According to PBEsol on HSE06 geometries, a Rh-for-Ti substitution in tetragonal SrTiO3 (charge +1, spin 1, about C1 symmetry, nucleus: O with 1 Rh at 1.95 Å, 1 Ti at 2.02 Å and 3 Sr at 2.69 to 2.77 Å, 1.95 Å from the atom with the most spin, mean of 2 alike) (remark: some of the distortion may be the host's own) has an isotropic part of the ¹⁷O hyperfine tensor of -1.06 MHz, an electron–nuclear dipolar coupling constant T for ¹⁷O (A∥ = A_iso + 2T) of -5.19 MHz, a ¹⁷O nuclear quadrupole coupling e²Qq/h of -5.96 MHz and an integrated spin magnetization in the atom's Voronoi volume of 0.063 electrons.